## the gas-phase dissociative ionization e⁻ + Te(SMe)2 → Te(SMe) + SMe⁺ + 2 e⁻
PBE0-D3(BJ)//ωB97X-D3(BJ) results
remark: not checked against measurements
thermochemical threshold energy at 0 K: 11.24 eV

## gas-phase dissociative electron attachment e⁻ + AlMe2(Me-amd) → AlMe2⁻ + Me-amd, Me-amd: N,N'-dimethylacetamidinato
B2GP-PLYP-D3(BJ)//ωB97X-D3(BJ) results
remark: not checked against measurements
thermochemical threshold energy at 0 K: 4.44 eV

## gas-phase dissociative electron attachment e⁻ + Mg(iPr)Cl → MgCl⁻ + iPr
r2SCAN-D4//ωB97X-D3(BJ) results
remark: not checked against measurements
thermochemical threshold energy at 0 K: 0.45 eV

## the gas-phase dissociative ionization e⁻ + AlI → Al⁺ + I + 2 e⁻
CCSD(T)//ωB97X-D3(BJ) results
remark: not checked against measurements
thermochemical threshold energy at 0 K: 9.59 eV

## the gas-phase dissociative ionization e⁻ + Hf(NMe2)3 → Hf(NMe2)2 + NMe2⁺ + 2 e⁻
ωB97M-V//ωB97X-D3(BJ) results
remark: not checked against measurements; a ground state's spin is unsure; the ion is taken intact, though it has a lower isomer
thermochemical threshold energy at 0 K: 12.45 eV

## the gas-phase dissociative electron attachment e⁻ + NbF2Cl3 → NbF2Cl2 + Cl⁻
B2GP-PLYP-D3(BJ)//ωB97X-D3(BJ) results
remark: not checked against measurements
thermochemical threshold energy at 0 K: -0.20 eV

## gas-phase dissociative ionization e⁻ + Me2S2 → CH3SSCH2 + H⁺ + 2 e⁻, parent molecule: dimethyl disulfide
ωB97M-V//ωB97X-D3(BJ) results
remark: not checked against measurements
thermochemical threshold energy at 0 K: 17.49 eV

## gas-phase dissociative ionization e⁻ + Ru(MeCp)H → RuH⁺ + MeCp + 2 e⁻
r2SCAN-D4//ωB97X-D3(BJ) results
remark: not checked against measurements; a ground state's spin is unsure
thermochemical threshold energy at 0 K: 11.98 eV

## the gas-phase dissociative ionization e⁻ + ReO3(OMe) → ReO2(OMe) + O⁺ + 2 e⁻
CCSD(T)//ωB97X-D3(BJ) results
remark: not checked against measurements; some of this molecule's thresholds have a large triples correction
thermochemical threshold energy at 0 K: 19.33 eV

## the gas-phase dissociative electron attachment e⁻ + GePhCl3 → GePhCl2⁻ + Cl
PBE0-D3(BJ)//ωB97X-D3(BJ) results
remark: not checked against measurements
thermochemical threshold energy at 0 K: 0.99 eV

## the gas-phase ion-pair formation e⁻ + SnBr3 → SnBr2⁺ + Br⁻ + e⁻
r2SCAN-D4//ωB97X-D3(BJ) results
remark: not checked against measurements
thermochemical threshold energy at 0 K: 7.67 eV

## the gas-phase dissociative electron attachment e⁻ + CoCl2(NCMe) → CoCl2⁻ + MeCN, NCMe: acetonitrile
PBE0-D3(BJ)//ωB97X-D3(BJ) results
remark: not checked against measurements
thermochemical threshold energy at 0 K: -1.51 eV

## gas-phase dissociative electron attachment e⁻ + TeH(OEt) → Te(OEt) + H⁻
B2GP-PLYP-D3(BJ)//ωB97X-D3(BJ) results
remark: not checked against measurements
thermochemical threshold energy at 0 K: 2.02 eV

## gas-phase DEA reaction AsCl2(NCO) + e⁻ → AsCl(NCO) + Cl⁻
PBE0-D3(BJ)//ωB97X-D3(BJ) results
remark: not checked against measurements
thermochemical threshold energy at 0 K: -0.35 eV

## dissociative ionization of gaseous CoOF into CoO + F⁺ + 2 e⁻ by electron impact
ωB97M-V//ωB97X-D3(BJ) results
remark: not checked against measurements
thermochemical threshold energy at 0 K: 22.35 eV

## gas-phase dissociative ionization e⁻ + Si(OH)2(OEt)2 → Si(OH)2(OEt) + OEt⁺ (rearranged) + 2 e⁻
r2SCAN-D4//ωB97X-D3(BJ) results
remark: not checked against measurements
thermochemical threshold energy at 0 K: 11.37 eV

## gas-phase dissociative ionization e⁻ + NEt3 → CH3CHN(CH2CH3)2 + H⁺ + 2 e⁻, parent molecule: triethylamine
CCSD(T)//ωB97X-D3(BJ) results
thermochemical threshold energy at 0 K: 17.43 eV

## gas-phase DEA reaction AlHI2 + e⁻ → AlHI + I⁻
B2GP-PLYP-D3(BJ)//ωB97X-D3(BJ) results
remark: not checked against measurements
thermochemical threshold energy at 0 K: 0.54 eV

## gas-phase ion-pair formation e⁻ + Nb(vinyl)Cl4 → NbCl4⁻ + C2H3⁺ + e⁻
B2GP-PLYP-D3(BJ)//ωB97X-D3(BJ) results
remark: not checked against measurements
thermochemical threshold energy at 0 K: 8.24 eV

## gas-phase dissociative electron attachment e⁻ + Se(NMe2)(OH) → Se(NMe2) + OH⁻
ωB97M-V//ωB97X-D3(BJ) results
remark: not checked against measurements
thermochemical threshold energy at 0 K: 0.87 eV

## gas-phase dissociative electron attachment e⁻ + SiHMeCl2 → SiMeCl2 + H⁻
CCSD(T)//ωB97X-D3(BJ) results
remark: not checked against measurements
thermochemical threshold energy at 0 K: 3.23 eV

## gas-phase dissociative electron attachment e⁻ + AlCl2(NMe2) → AlCl(NMe2)⁻ + Cl
CCSD(T)//ωB97X-D3(BJ) results
remark: not checked against measurements
thermochemical threshold energy at 0 K: 3.33 eV

## dissociative attachment process e + MoO2Cl(NH2) → O + MoOCl(NH2)⁻ in the gas phase
B2GP-PLYP-D3(BJ)//ωB97X-D3(BJ) results
remark: not checked against measurements
thermochemical threshold energy at 0 K: 5.26 eV

## the gas-phase dissociative ionization e⁻ + EtNH2 → CH2NH2 + CH3⁺ + 2 e⁻, parent molecule: ethylamine
r2SCAN-D4//ωB97X-D3(BJ) results
thermochemical threshold energy at 0 K: 13.27 eV

## the gas-phase dissociative electron attachment e⁻ + AlMe(SH) → AlMe + SH⁻
CCSD(T)//ωB97X-D3(BJ) results
remark: not checked against measurements
thermochemical threshold energy at 0 K: 0.26 eV

## the gas-phase dissociative electron attachment e⁻ + B(AsH3) → B⁻ + AsH3
B2GP-PLYP-D3(BJ)//ωB97X-D3(BJ) results
remark: not checked against measurements
thermochemical threshold energy at 0 K: -0.01 eV

## the gas-phase dissociative ionization e⁻ + tBuNHNH2 → (CH3)3CNNH2 + H⁺ + 2 e⁻, parent molecule: tert-butylhydrazine
r2SCAN-D4//ωB97X-D3(BJ) results
thermochemical threshold energy at 0 K: 16.74 eV

## the gas-phase dissociative electron attachment e⁻ + SiH3(OSiMe3) → SiH2(OSiMe3) + H⁻
CCSD(T)//ωB97X-D3(BJ) results
remark: not checked against measurements
thermochemical threshold energy at 0 K: 3.23 eV

## gas-phase ion-pair formation e⁻ + SeMe(NCO) → Se(NCO)⁻ + CH3⁺ + e⁻
PBE0-D3(BJ)//ωB97X-D3(BJ) results
remark: not checked against measurements
thermochemical threshold energy at 0 K: 10.05 eV

## gas-phase dissociative electron attachment e⁻ + Si(nBu)Cl2 → Si(nBu)Cl⁻ + Cl
CCSD(T)//ωB97X-D3(BJ) results
remark: not checked against measurements
thermochemical threshold energy at 0 K: 2.42 eV

## dissociative attachment process e + GaHCl → H + GaCl⁻ in the gas phase
ωB97M-V//ωB97X-D3(BJ) results
remark: not checked against measurements
thermochemical threshold energy at 0 K: 0.76 eV

## gas-phase DEA reaction InH2I + e⁻ → InH2 + I⁻
r2SCAN-D4//ωB97X-D3(BJ) results
remark: not checked against measurements
thermochemical threshold energy at 0 K: 0.03 eV